Computed values

| Crystal | Symmetry | System | Theory | Result |
|---|---|---|---|---|
| Sr2CuPd3P4 | P-4m2 | +3% biaxial strain in the (001) plane, other dimensions held | PET-OMat-S (machine-learned potential) | strain energy per atom 18.82 meV per atom; avg. in-plane stress (+ = tension) 5.190 GPa |
| Ti2Cr2C3N | R-3m | - | DFT (PBEsol) | calculated band gap 0.00 eV |